Simulation summary

When LaClAt<sub>2</sub> in R3m ((0001) biaxial strain, ε = +2%) is calculated with HSE06+D3, the theoretical E<sub>g</sub> (direct) is 2.942 eV and the direction-averaged hole mass m<sub>h</sub> (harmonic mean) is 0.537 m_e.